DFT results

When Y₂RhIrZn in Imm2 is calculated with r2SCAN, the reflectance at a wavelength of 450 nm is 45 %, the reflectance at a wavelength of 550 nm is 45 %, the reflectance at a wavelength of 633 nm is 49 % and the reflectance at a wavelength of 650 nm is 49 %.
When SrNi₂Pt₃ in P6/mmm is calculated with r2SCAN, the reflectance at a wavelength of 450 nm is 60 %, the reflectance at a wavelength of 550 nm is 67 %, the reflectance at a wavelength of 633 nm is 67 % and the reflectance at a wavelength of 650 nm is 66 %.
We ran r2SCAN on Ba₂Zn₃ in Immm and found that its reflectance at a wavelength of 450 nm is 43 %, its reflectance at a wavelength of 550 nm is 57 %, its reflectance at a wavelength of 633 nm is 61 % and its reflectance at a wavelength of 650 nm is 61 %.
We ran r2SCAN on Sr₂AgZn in P4/mmm and found that its reflectance at a wavelength of 450 nm is 48 %, its reflectance at a wavelength of 550 nm is 43 %, its reflectance at a wavelength of 633 nm is 58 % and its reflectance at a wavelength of 650 nm is 60 %.
When CaRhIrGa₂ in I-4m2 is calculated with r2SCAN, the reflectance at a wavelength of 450 nm is 50 %, the reflectance at a wavelength of 550 nm is 52 %, the reflectance at a wavelength of 633 nm is 56 % and the reflectance at a wavelength of 650 nm is 57 %.
We ran r2SCAN on Li₃Au₃In₂ in R3m and found that its reflectance at a wavelength of 450 nm is 65 %, its reflectance at a wavelength of 550 nm is 67 %, its reflectance at a wavelength of 633 nm is 67 % and its reflectance at a wavelength of 650 nm is 68 %.
We ran r2SCAN on LaIr2Al3 in P6/mmm and found that its reflectance at a wavelength of 450 nm is 40 %, its reflectance at a wavelength of 550 nm is 44 %, its reflectance at a wavelength of 633 nm is 53 % and its reflectance at a wavelength of 650 nm is 55 %.
We ran r2SCAN on RhTi₂Se₄ in C2/m and found that its reflectance at a wavelength of 450 nm is 39 %, its reflectance at a wavelength of 550 nm is 38 %, its reflectance at a wavelength of 633 nm is 46 % and its reflectance at a wavelength of 650 nm is 47 %.
We ran r2SCAN on Sc12NbC7 in R-3 and found that its reflectance at a wavelength of 450 nm is 33 %, its reflectance at a wavelength of 550 nm is 42 %, its reflectance at a wavelength of 633 nm is 42 % and its reflectance at a wavelength of 650 nm is 43 %.
We ran r2SCAN on Y₂Rh₅Zn₂In in P4/mbm and found that its reflectance at a wavelength of 450 nm is 46 %, its reflectance at a wavelength of 550 nm is 53 %, its reflectance at a wavelength of 633 nm is 59 % and its reflectance at a wavelength of 650 nm is 60 %.
We ran r2SCAN on Y₂Rh₃Ge in R-3m and found that its reflectance at a wavelength of 450 nm is 59 %, its reflectance at a wavelength of 550 nm is 59 %, its reflectance at a wavelength of 633 nm is 60 % and its reflectance at a wavelength of 650 nm is 60 %.
When YW2Si2C in P4/mmm is calculated with r2SCAN, the reflectance at a wavelength of 450 nm is 48 %, the reflectance at a wavelength of 550 nm is 55 %, the reflectance at a wavelength of 633 nm is 53 % and the reflectance at a wavelength of 650 nm is 52 %.